Calculated properties

SnSi2 (Fm-3m) (at 3 GPa) was studied in PET-OMat-S (machine-learned potential), where its relative enthalpy ΔH vs. the Imma polymorph equals 593.3 meV/atom.